- reaction Cu(acac)2(g) + 2 [AlI3]2(g) + 4 H2(g) → CuAl2(s) + 2 Al(acac)I2(g) + 8 HI(g), acac: acetylacetonate: ωB97M-V with measured sublimation enthalpies and rev-vdW-DF2's formation energy of the solid (remark: this method missed its lab check) reaction enthalpy at 298 K 3.61 eV
- pair of neutral Cr and Cs atoms in vacuum, lowest-energy electronic solution found, vs. two non-interacting atoms: scalar-relativistic LDA (remark: not checked against measurements) interaction energy (0.3 Å apart) 8215.6 eV, interaction energy (0.35 Å apart) 5552.4 eV, interaction energy (0.4 Å apart) 3910.6 eV, interaction energy (0.45 Å apart) 2817.8 eV, interaction energy (0.5 Å apart) 2033.9 eV, interaction energy (0.6 Å apart) 1098.1 eV
- gas-phase dissociative electron attachment e⁻ + IrCp(NH3) → IrCp⁻ + NH3: r2SCAN-D4//ωB97X-D3(BJ) (remark: not checked against measurements) thermochemical threshold energy at 0 K 0.40 eV
- α-cristobalite SiO2(101) surface with 4.9 single silanol groups per nm², Nb atom (bonded to 5 Cl, and to O of the surface) of intact adsorbed NbCl5, coverage 0.61 × 10¹⁴ cm⁻²: PBEsol ΔSCF on r2SCAN+rVV10 geometries (remark: not checked against measurements; less sure for a transition metal in a compound) core-level Nb 3d5/2 binding-energy shift (relative to Nb bonded to 5 Cl in gaseous NbCl5) -0.85 eV
- rupture of the Si–N bond of SiF3-N(SiH3)2 (a molecular model of silicon nitride) by the HF2⁻ anion together with the NH4⁺ cation in water, 1 M pre-complexed etchant, +3 explicit H2O, associative route: ωB97M-V/SMD//B3LYP-D4 (remark: this method missed its lab check; rough, as its top isn't a saddle; ωB97M-V's Si-N barriers are far below those from measured etch rates) gas-phase electronic part of the Gibbs energy barrier at 25 °C 1.5 kJ/mol, continuum solvation part of the Gibbs energy barrier at 25 °C -30.8 kJ/mol, zero-point part of the Gibbs energy barrier at 25 °C 7.3 kJ/mol, thermal enthalpy part of the Gibbs energy barrier at 25 °C 4.1 kJ/mol, entropic (-TΔS) part of the Gibbs energy barrier at 25 °C 46.5 kJ/mol
- product complex for the gas-phase ligand-exchange reaction NbF5 + Si2H6 → NbHF4 + SiH3SiH2F, spin multiplicity 1: ωB97X-D3(BJ) entropy at 298 K and 1 bar relative to the separated reactants -140.1 J/(mol K), total Hirshfeld charge on the first reactant's atoms -0.11 e
- β-Si3N4(0001) with 6.0 NH2 and 6.0 NH per nm², reaction N-Zr(C5H5)(NMe2)2* + NH3 → N-Zr(C5H5)(NH2)(NMe2)* + HNMe2 (co-reactant's ligand exchange; following N-H* + ZrCp(NMe2)3 → N-Zr(C5H5)(NMe2)2* + HNMe2; the grafted Zr is bonded to one NH of the surface), 1.50 nm² cell: ωB97M-V//r2SCAN+rVV10 with a CCSD(T) cluster correction (remark: not checked against measurements) adsorption energy before reaction (negative if bound) -0.37 eV, reaction energy (from the separated reactants to the separated products) 0.21 eV, reaction energy (from the separated reactants to the adsorbed products, before desorption) 0.01 eV, desorption energy of the gaseous product 0.20 eV
- bare cubic TaN(100), recoil ejection of N from the surface, nitrogen at the very top of the slab, attached through 5 N–Ta bonds, recoiling perpendicularly outward, 0 K, 0.77 nm² cell: r²SCAN mean length of its N-Ta bonds to the surface (before the kick) 2.25 Å, Bader charge of the kicked N (before the kick) -1.73 e, mean Bader charge of the Ta bonded to it (before the kick) 1.79 e
- gaseous IrCp(C4H6), name: (butadiene)(cyclopentadienyl)iridium: ωB97M-V//ωB97X-D3(BJ) (remark: the ion is at best metastable) Ir 5d share of the extra electron's orbital in the rearranged anion 54 %, C 2p share of the extra electron's orbital in the rearranged anion 35 %, root-mean-square radius of the extra electron's orbital in the rearranged anion 1.9 Å
- hydroxylated monoclinic ZrO2(-111) with 4.5 bridging OH nm⁻², methoxo(methyl)bis(methylcyclopentadienyl)hafnium adsorbed, at a gas pressure of 10 Pa, in a 1.33 nm² simulation cell: transition-state theory on r2SCAN+rVV10 (remark: not checked against measurements; includes a rearrangement of the surface) log10 of the equilibrium fractional coverage by the intact molecule, ignoring reactions (250 °C) -3.2
- Si(100)-(2×1) with one F on each dimer atom, with adsorbed AlMe2Cl, adsorbed without dissociation, 0.85/nm²: ωB97M-V//r2SCAN+rVV10 (remark: not checked against measurements; at best metastable, as a reacted form is lower in r2SCAN+rVV10) adsorption energy (against half a free [AlMe2Cl]2 molecule) -0.32 eV
- gas-phase DEA reaction CH2FCH2F + e⁻ → CH2FCH2 + F⁻, parent molecule: 1,2-difluoroethane: r2SCAN-D4//ωB97X-D3(BJ) (remark: not checked against measurements) thermochemical threshold energy at 0 K 1.30 eV